Computed values

Calculations on PdNiMgSrSi2 (space group P2_1/m, no. 11) with PBEsol yield a density of electronic states g(E) within roughly 0.4 eV on either side of the Fermi level of 0.452 states/eV per atom and an E − E(P2/m ordering) of 0.522 meV atom⁻¹.
Calculations on BaTl2O4 (space group Cmcm) (+1.5% uniaxial strain along [001], other dimensions held) with PBEsol yield a density of electronic states g(E) within roughly 0.4 eV on either side of the Fermi level of 0.266 states/eV per atom, a strain energy Es of 1.653 meV atom⁻¹ and a uniaxial stress (tension positive) of 2.458 GPa.
Calculations on Al4NiCo5Mo2 (space group I4/mmm, no. 139) with r2SCAN yield a density of electronic states g(E) within roughly 0.4 eV on either side of the Fermi level of 0.611 states/eV per atom, a polycrystalline shear modulus in the Voigt-Reuss-Hill approximation of 121.9 GPa, a Hill Young's modulus EH of 308.7 GPa, a single-crystal elastic constant C11 of 372.1 GPa, a single-crystal elastic constant C12 of 123.3 GPa and a single-crystal elastic constant C13 of 177.3 GPa.
Calculations on Au9Fe7 (space group I4/mmm, no. 139) (lattice fixed to that of Fe7Pd9) with PBEsol (remark: doubtful) yield a density of electronic states g(E) within roughly 0.4 eV on either side of the Fermi level of 1.428 states/eV per atom, a degree of spin polarisation around EF of -18.34 % and a largest local spin magnetic moment μ_spin of 2.690 Bohr magnetons.
Calculations on ordered Zr0.75Ti0.25Te2 (space group R-3m, no. 166) (pressure: 1 GPa) with MS-B86bl (remark: doubtful) yield a density of electronic states g(E) within roughly 0.4 eV on either side of the Fermi level of 0.329 states/eV per atom.
With r2SCAN, we obtain for Pt7Ni2 (space group P-31m) (spins alternating (11-20) planes) a density of electronic states g(E) within roughly 0.4 eV on either side of the Fermi level of 0.908 states/eV per atom and a largest local spin magnetic moment μ_spin of 1.171 Bohr magnetons.
With r2SCAN, we obtain for NbZrSe3Te (space group Pm, no. 6) ((001) plane strained biaxially by +3%) a density of electronic states g(E) within roughly 0.4 eV on either side of the Fermi level of 0.565 states/eV per atom.
Calculations on V2MnS2Se2 (space group C2/m, no. 12) (120-degree spiral spin configuration) with LDA yield a density of electronic states g(E) within roughly 0.4 eV on either side of the Fermi level of 0.942 states/eV per atom, a largest local spin magnetic moment μ_spin of 1.677 Bohr magnetons and a ΔE vs. the calculation with initially parallel spins of 63.45 meV per Mn atom.
With HSE06, we obtain for BiLa4S7 (space group P-4m2, no. 115) (pressure: 2 GPa) a density of electronic states g(E) within roughly 0.4 eV on either side of the Fermi level of 0.172 states/eV per atom.
Calculations on SnVW2Se8 (space group P3m1, no. 156) with r2SCAN+rVV10 yield a density of electronic states g(E) within roughly 0.4 eV on either side of the Fermi level of 0.407 states/eV per atom, a degree of spin polarisation around EF of 36.07 % and a largest local spin magnetic moment μ_spin of 1.449 Bohr magnetons.
With PBEsol, we obtain for RuCu3F7 (space group Cm, no. 8) a density of electronic states g(E) within roughly 0.4 eV on either side of the Fermi level of 0.677 states/eV per atom, a degree of spin polarisation around EF of -65.65 %, a polycrystalline shear modulus in the Voigt-Reuss-Hill approximation of 13.40 GPa, a Hill Young's modulus EH of 37.04 GPa, a largest local spin magnetic moment μ_spin of 0.659 Bohr magnetons and a VRH Poisson's ratio of 0.382.
With AM05, we obtain for Ni4Ru5Nb3 (space group Pmmm, no. 47) a density of electronic states g(E) within roughly 0.4 eV on either side of the Fermi level of 0.865 states/eV per atom.
Calculations on Sn3Cd4Se2Te5 (space group R3m, no. 160) (lattice fixed to that of Pb4Sn3Se2Te5) with PBEsol yield a density of electronic states g(E) within roughly 0.4 eV on either side of the Fermi level of 0.259 states/eV per atom.
Calculations on WTiS3Se (space group P3m1, no. 156) with rVV10 yield a density of electronic states g(E) within roughly 0.4 eV on either side of the Fermi level of 0.315 states/eV per atom, a polycrystalline shear modulus in the Voigt-Reuss-Hill approximation of 25.63 GPa, a Hill Young's modulus EH of 65.96 GPa, a single-crystal elastic constant C11 of 172.0 GPa, a single-crystal elastic constant C12 of 50.29 GPa and a single-crystal elastic constant C13 of 13.14 GPa.
Calculations on Y3Co4As4 (space group Immm) with HSEsol yield a density of electronic states g(E) within roughly 0.4 eV on either side of the Fermi level of 0.305 states/eV per atom.
With r2SCAN, we obtain for Zn2Ni4TiGe (space group P4/mmm, no. 123) (P4/mmm atomic arrangement with 100% mixed pairs) a density of electronic states g(E) within roughly 0.4 eV on either side of the Fermi level of 0.628 states/eV per atom.
Calculations on Fe2Ru5Si (space group Pbam) with HSE06 (remark: not the ground state) yield a density of electronic states g(E) within roughly 0.4 eV on either side of the Fermi level of 0.520 states/eV per atom, a degree of spin polarisation around EF of 38.97 % and a largest local spin magnetic moment μ_spin of 3.464 Bohr magnetons.
Calculations on CuRh2NbTi (space group Ama2, no. 40) with GAM yield a density of electronic states g(E) within roughly 0.4 eV on either side of the Fermi level of 0.887 states/eV per atom.
Calculations on Sn4Pd8CaSr (space group I422, no. 97) (lattice fixed to that of SrCaNi8Sn4) with PBEsol+SOC yield a density of electronic states g(E) within roughly 0.4 eV on either side of the Fermi level of 0.368 states/eV per atom.
With r2SCAN, we obtain for NiPtFe6 (space group P4/mmm, no. 123) (P4/mmm atomic arrangement with 67% mixed pairs) a density of electronic states g(E) within roughly 0.4 eV on either side of the Fermi level of 0.700 states/eV per atom, a degree of spin polarisation around EF of -62.16 % and a largest local spin magnetic moment μ_spin of 3.025 Bohr magnetons.
With HSE12s, we obtain for Rh3Mn2Ge (space group P6_3/mmc, no. 194) (remark: not the ground state) a density of electronic states g(E) within roughly 0.4 eV on either side of the Fermi level of 0.462 states/eV per atom, a degree of spin polarisation around EF of 0.07 % and a largest local spin magnetic moment μ_spin of 4.579 Bohr magnetons.
Calculations on Zn4Au2Sc8MgLi (space group P2/m, no. 10) with WC yield a density of electronic states g(E) within roughly 0.4 eV on either side of the Fermi level of 0.919 states/eV per atom.
Calculations on L21 GaNi2Fe (parallel spins) with LDA (VWN) yield a density of electronic states g(E) within roughly 0.4 eV on either side of the Fermi level of 1.087 states/eV per atom, a degree of spin polarisation around EF of -55.25 % and a largest local spin magnetic moment μ_spin of 2.651 Bohr magnetons.
Calculations on C16H8Br8GaS4Se8 (space group C2/c, no. 15) (+1% strain along [001], no Poisson relaxation) with rVV10 yield a density of electronic states g(E) within roughly 0.4 eV on either side of the Fermi level of 0.073 states/eV per atom.